- hexagonal AlGaGeSiAs2 (space group #186): r²SCAN+rVV10, without spin-orbit coupling, averaged at 300 K, over all directions average effective mass of holes 0.51 m0
- GaAlO3 (space group Pna21): r²SCAN, averaged at 300 K, over all directions average effective mass of holes 7.52 m0
- 2H-NiBaO3 (space group #194): r²SCAN+U+rVV10, without spin-orbit coupling, averaged at 300 K, over all directions average effective mass of holes 3.18 m0
- TlInF6 (space group R-3): r²SCAN, without spin-orbit coupling, averaged at 300 K average effective mass of holes 2.61 m0